Calculated properties

Within HSE, one absorbed water molecule (undissociated or split into a hydroxyl pair) in amorphous InGaZnO4 at a reduced mass density of 4.75 g/cm³ (at a site beside a void where it rests at charge 0 as two hydroxyls, with O bonded to Zn at 2.03 Å, Zn at 2.07 Å, In at 2.20 Å, and O bonded to Zn at 1.95 Å, In at 2.19 Å) (remark: a learned potential made the glass; not checked against measurements, and a related check on crystals missed; one site in one model; includes a lasting rearrangement of the glass) is found to have a ΔE(molecule → 2 OH) of -0.26 eV.